First-principles data

Q: What does r2SCAN+SOC give for NbRb2Cl6 (Fm-3m, cubic) (remark: doubtful: the average over energy may be far from the value at the Fermi level itself, and can even change the other way)?
A: The near-Fermi-level density of states (DOS, window half-width ≈ 0.4 eV) is 0.785 states/eV per atom.

Task: estimate the DFT-PBEsol result for a neutral vacant scandium site (14-fold site) in GaPtRh2Sc4 (R-3m, rhombohedral) (32 atoms per supercell, pure elements as reference).
Answer: formation energy E_f 1.8 eV

Q: What does DFT-PBEsol give for Mo2W4VTa (P-4m2, tetragonal)?
A: The near-Fermi-level density of states (DOS, window half-width ≈ 0.4 eV) is 0.457 states/eV per atom.

Task: estimate the DFT-r2SCAN result for MoTaTi4Zr2Ge4 (I4mm, tetragonal).
Answer: volume 17 Å^3/atom